Computed values

## TaZr2Ge6(001) surface (C222, no. 21), film 6.9 angstroms in thickness
PET-MAD-S 1.6 (machine-learned potential) results
surface energy σ: 1.47 J m⁻²

## Au2PtY (I-4m2, no. 119), neutral Pt_i defect, periodic cell with 36 atoms
HSE06 results
density of states within about 0.4 eV of the Fermi energy: 0.280 states/eV per atom

## Cs2WBr6 (Fm-3m), (111) surface, 12.2 Å film
AM05 results
surface energy σ: 0.08 J m⁻²

## CrMoPt6 (P-6m2)
r2SCAN+rVV10 results
mean atomic volume: 14.9 Å³/atom

## Y2CN2O2(11-20) surface (P-3m1, no. 164), film 7.4 angstroms in thickness
HSE06 results
surface energy σ: 1.00 J m⁻²

## GaIn2AsSb2(100) surface (I-4m2, no. 119), film 11.0 angstroms in thickness
r²SCAN results
ionization potential: 4.72 eV

## tetragonal scheelite VBiO4(101) surface (I4_1/a, no. 88), film 4.7 angstroms in thickness
r2SCAN+D3(BJ)-ATM results
surface energy σ: 0.43 J m⁻²

## PtMo2Nb(110) surface (Ama2, no. 40), film 10.2 angstroms in thickness
r2SCAN+SOC results
remark: doubtful: it includes the strain energy of another functional's geometry
surface energy σ: 2.71 J m⁻²

## Ag2NaCl3(110) surface (I4/mmm, no. 139), film 11.0 angstroms in thickness
r2SCAN+rVV10 results
ionization potential: 5.68 eV

## Sc4AsSb3 (Cmmm, no. 65), neutral H_i defect, periodic cell with 32 atoms
OFR2 results
remark: doubtful: the average over energy may be far from the value at the Fermi level itself, and can even change the other way
density of states within about 0.4 eV of the Fermi energy: 0.202 states/eV per atom

## Pt5CrP (P4/mmm, no. 123), neutral v_Pt defect (11-fold site), periodic cell with 28 atoms
PBEsol results
density of states within about 0.4 eV of the Fermi energy: 0.733 states/eV per atom
electron spin polarization in an energy window around EF: 67.20 %
M_tot per cell: 12.8 Bohr magnetons
highest spin magnetic moment among all atomic sites: 3.032 Bohr magnetons

## HfZr2C3 (P-3m1), (10-10) surface, 5.7 Å film
PBEsol results
surface energy σ: 3.96 J m⁻²

## RbGeF2Cl (P21/m), neutral Rb vacancy, 40-atom cell, from the pure elements
HSE06 results
remark: doubtful: it includes the strain energy of another functional's geometry
formation energy E_f: 5.04 eV

## AuPtCa4, slab cut parallel to the (101) plane, around 12 Å thick, {111} surface in the parent cubic setting, substitutional Y on the outermost Ca sites
HLE17 results
density of states within about 0.2 eV of the Fermi energy: 1.046 states/eV per atom

## Co7RuSi8 (R3, no. 146), neutral v_Co defect (site 2 of 3), periodic cell with 32 atoms
OFR2 results
density of states within about 0.4 eV of the Fermi energy: 0.469 states/eV per atom

## hP6-WB2(10-10) surface, film 5.0 angstroms in thickness
PBEsol results
surface energy σ: 3.10 J m⁻²

## MgAl2O4 (Cmcm), Pt substituting for Al, 1 in 12
AM05 results
M_tot per cell: 0.999 Bohr magnetons
highest spin magnetic moment among all atomic sites: 0.583 Bohr magnetons

## W2Ta (P6_3/mmc, no. 194)
HSE06 results
mean atomic volume: 17.3 Å³/atom

## CsLaTeS (P1)
PBEsol results
hole effective mass (harmonic mean over directions): 0.690 m_e
ΔE_mix vs. R-3m CsLaS2 and R-3m CsLaTe2: 24.38 meV per atom

## CdZnSr4Ge4O2S12 (P-4, no. 81)
PBEsol results
mean atomic volume: 23.0 Å³/atom

## IrTaO4 (C2/m, no. 12)
MS0 results
remark: doubtful: it includes the strain energy of another functional's geometry
formation enthalpy: -1.80 eV/atom

## PdRhAs(10-10) surface (P-62m, no. 189), film 22.3 angstroms in thickness
r2SCAN+D3(BJ) results
calculated VBM–CBM gap: 0.00 eV

## Ru5Y6Mg(001) surface (Immm, no. 71), film 14.4 angstroms in thickness
PBEsol results
vacuum work function: 3.55 eV

## Bi2ZnF12 (P-1, no. 2), atomically thin sheet, 1L nanosheet
LDA results
E_vac − E_CBM: 8.55 eV